rhombohedral Sc3Hf4TaN8 (space group R-3m) by r2SCAN → nearest-neighbour Hf–N distance 2.23 Å, nearest-neighbour Sc–N distance 2.25 Å, nearest-neighbour Ta–N distance 2.25 Å
orthorhombic Rb2PtS2 (space group Cmc21) by r2SCAN+rVV10 → effective mass of electrons 0.82 m_0